Calculated properties

formula & symmetry & case & method & remark & result \\
\hline
clean Si(100)-p(2×2) with buckled dimers & - & band of the rock of CH3 bonded to Si (mixed with the antisymmetric Si-C stretch of CH3 bonded to Si; the 3rd highest in wavenumber of 3 such; 2 modes per cell) at the reacting site after the step SiMe3(NMe2) → SiMe3* + NMe2*, 1.2 nm² cell & PBEsol & the product may have lower forms & harmonic wavenumber (intensity-weighted mean) 674 cm-1 \\
α-quartz silica & P3$_2$21, No. 154 & O-site F next to Si-site C, charge +1, C1 symmetry, local vibrational mode: the 2nd highest of 4 & RPBE at r²SCAN's lattice & its lab check passed, but had no case like this & harmonic wavenumber 1451 cm-1 \\
α-alumina & - & O-site F next to Al-site C, charge +2, C1 symmetry, local vibrational mode: the 2nd highest of 3 & HSE06 at r²SCAN's lattice & its lab check passed, but had no case like this & harmonic wavenumber 1430 cm-1 \\
hydroxylated monoclinic HfO2(-111), with 2.3 terminal OH and 2.3 bridging OH per nm² & - & band of the bend of OH bonded to two Hf (the higher in wavenumber of 2 such; 2 modes per cell) at the reacting site before the step OH* + EtSH → SEt* + H2O, 1.3 nm² cell & rev-vdW-DF2 & such values missed their lab check in r2SCAN+rVV10 & harmonic wavenumber (intensity-weighted mean) 1075 cm-1 \\
(0001) face of beta-Si$_3$N$_4$ carrying 6.0 NH$_2$ sites and 6.0 NH sites per nm² & - & band of the symmetric N-H stretch of weakly hydrogen-bonded NH2 bonded to Si (3 modes per cell) at the reacting site before the step N-H* + HfCp(NMe2)3 → N-Hf(C5H5)(NMe2)2* + HNMe2, 1.5 nm² cell & r²SCAN+rVV10 & such values missed their lab check in r2SCAN+rVV10 & harmonic wavenumber (intensity-weighted mean) 3498 cm-1; harmonic wavenumber with D in place of H 2528 cm-1 \\
AlN(0001), with NH2 on three in four of the top Al atoms and NH3 on the rest & - & band of the Al-N stretch of NH2 bonded to Al (mixed with the motion of the slab's own bonds; the higher in wavenumber of 2 such; one mode per cell), 1.0 nm² cell & r²SCAN+rVV10 & the slab has an unscreened polarization field; less sure, as it couples to atoms that were held & harmonic wavenumber 738 cm-1; harmonic wavenumber with D in place of H 722 cm-1 \\
gaseous HfOCl2⁺ & - & doublet, cation of: dichlorooxohafnium & ωB97X-D3(BJ) & - & harmonic wavenumber (mode 1 of 6 in ascending order) 86 cm-1; harmonic wavenumber (mode 2 of 6 in ascending order) 101 cm-1; harmonic wavenumber (mode 3 of 6 in ascending order) 138 cm-1; harmonic wavenumber (mode 4 of 6 in ascending order) 448 cm-1; harmonic wavenumber (mode 5 of 6 in ascending order) 454 cm-1; harmonic wavenumber (mode 6 of 6 in ascending order) 697 cm-1 \\
clean Ru(0001) surface & - & band of the skeletal bend at Mo bonded to five F and three Ru (mixed with the skeletal bend at Ru bonded to F and 9 Ru; Ru-F stretch of F bonded to Mo and Ru; 5 modes per cell) at the reacting site after the step MoF6 → MoF5* + F*, 1.0 nm² cell & rev-vdW-DF2 & such values missed their lab check in r2SCAN+rVV10; the product may have lower forms & harmonic wavenumber (intensity-weighted mean) 344 cm-1 \\
monoclinic zirconia & - & H in an interstitial position next to Zr-site Y, charge 0, C1 symmetry, local vibrational mode: the highest of 2, mainly a stretch of O-H & PBEsol at r²SCAN's lattice & - & harmonic wavenumber 3315 cm-1 \\
otherwise H-covered Ge(110) & - & band of the torsion of SiH bonded to Ge (mixed with the bend of H bonded to Ge and Si; one mode per cell) at the reacting site after the step SiH3* → SiH* + H2(g) (at two bonded surface atoms (Ge-SiH3 and Ge-H)), 1.4 nm² cell & r²SCAN+rVV10 & the product may have lower forms & harmonic wavenumber 447 cm-1; harmonic wavenumber with D in place of H 336 cm-1 \\
4H-SiC & P63mc & interstitial O next to interstitial O, 4H polytype, charge 0, Cs symmetry, local vibrational mode: the 2nd highest of 4 & RPBE at r²SCAN's lattice & - & harmonic wavenumber 1062 cm-1 \\
gaseous In(OH2)⁻ & - & triplet, in loosely held pieces, anion of: aquaindium & ωB97X-D3(BJ) & - & harmonic wavenumber (mode 1 of 6 in ascending order) 87 cm-1; harmonic wavenumber (mode 2 of 6 in ascending order) 100 cm-1; harmonic wavenumber (mode 3 of 6 in ascending order) 294 cm-1; harmonic wavenumber (mode 4 of 6 in ascending order) 1638 cm-1; harmonic wavenumber (mode 5 of 6 in ascending order) 3734 cm-1; harmonic wavenumber (mode 6 of 6 in ascending order) 3774 cm-1 \\
zinc-blende SiGe & F-43m & P on Si's site next to interstitial H, an ordered alloy, charge 0, C3v symmetry, local vibrational mode: the 2nd highest of 2, a bend or wag of H across its bond to P, 2-fold degenerate & r2SCAN & may depend on the cell's size and k-points & harmonic wavenumber 897 cm-1; harmonic wavenumber (from the fewer displacements used to compare functionals) 899 cm-1; harmonic wavenumber (D in place of the defect's H) 642 cm-1 \\
hydroxylated bixbyite In2O3(111), with 3.4 bridging OH per nm² & - & band of the antisymmetric Mo-O stretch of O bonded to In and Mo (2 modes per cell) at the reacting site after the step O-H* + MoO2Cl2 → O-MoO2Cl* + HCl, 1.8 nm² cell & r²SCAN+rVV10 & such values missed their lab check in r2SCAN+rVV10; the product may have lower forms & harmonic wavenumber (intensity-weighted mean) 900 cm-1; harmonic wavenumber with D in place of H 899 cm-1 \\
HfZrO4 & Pc & interstitial N, polar orthorhombic phase, Hf and Zr in alternate (001) planes, charge -1, at a 3-fold site of O, C1 symmetry, local vibrational mode: the only one, mainly a stretch of O-N & RPBE at r²SCAN's lattice & its lab check passed, but had no case like this & harmonic wavenumber 905 cm-1 \\
hexagonal gallium nitride & - & F in an interstitial position, charge -1, C3v symmetry, local vibrational mode: the highest of 4 found about its light atoms, mostly of atoms other than the defect's F & PBEsol at r²SCAN's lattice & further local modes may be missing & harmonic wavenumber 788 cm-1 \\